Crystal & Case & Functional & Remark & Result \\
\hline
OH-terminated α-cristobalite SiO$_{2}$(101), 4.9 single SiOH/nm² & reaction O-Mn(C5H5)* + H2O + H2O → O-Mn(OH)* + CpH + H2O (co-reactant's ligand exchange; following O-H* + MnCp2 → O-Mn(C5H5)* + CpH; the grafted Mn is bonded to one O and one OH of the surface), surface supercell of 1.63 nm² & RPBE//r²SCAN+rVV10 & not checked against measurements; the reference surface isn't in its lowest form; the reference surface relaxed to a lower form & co-adsorption energy of both molecules before reaction, negative if bound -0.77 eV \\
(0001) surface of β-Si$_{3}$N$_{4}$ terminated by NH$_{2}$ (6.0 nm⁻²) and NH (6.0 nm⁻²) & etch step (*N)2(*NH)Ge(NH2) + HF(g) + H2O(g) → (*N)2(*NH)GeF + H2O(g) + NH3(g) (HF replacing NH2, with H2O as the proton's relay; Ge in place of the reacting Si atom), in-plane cell area of 1.50 nm² & HSE06-D3(BJ)//r²SCAN+rVV10 with a ωB97M-V cluster correction & not checked against measurements & co-adsorption energy of the two reactant molecules (negative if bound) -1.41 eV \\